bismuth vanadate (space group P2_1/m); DFT-r2SCAN; incompressibility: 36 GPa; vs lab value: BiVO4 (C2/c): bulk modulus 150 GPa
SnVF8 (space group Imm2); r2SCAN+rVV10; incompressibility: 30 GPa
MnMo2N3 (space group P6_3/mmc); DFT-r2SCAN; incompressibility: 275 GPa
Ti4B4O (space group Pmmm), ISPIN = 1; DFT-r2SCAN; incompressibility: 237 GPa
TiVS2 (space group P-3m1); DFT-r2SCAN; incompressibility: 89 GPa
potassium tetrafluoroscandate (space group Cmcm); DFT-r2SCAN; incompressibility: 44 GPa
Au3Al (space group Pm-3m); DFT-r2SCAN; incompressibility: 152 GPa
thallium bismuth telluride (space group R-3m), ISPIN = 1; r2SCAN+rVV10; incompressibility: 35 GPa
VTc3Ru2Rh2 (space group Pmm2); DFT-r2SCAN; incompressibility: 304 GPa
PtSe (space group P4_2/mmc); r2SCAN+rVV10; incompressibility: 123 GPa
NaBeAlO3 (space group Cc); DFT-r2SCAN; incompressibility: 142 GPa
GdNb3Mo2H4 (space group P4/mmm); DFT-r2SCAN; incompressibility: 173 GPa
Ti3SiC2 (space group P63/mmc); DFT-r2SCAN; incompressibility: 193 GPa; vs lab value: bulk modulus 190 GPa
CoHfF6 (space group P-1); r2SCAN+U; incompressibility: 11 GPa
ScTaVB6 (space group P-6m2), ISPIN = 1; DFT-r2SCAN; incompressibility: 265 GPa
CaRuGe4 (space group I4/mcm); DFT-r2SCAN; incompressibility: 67 GPa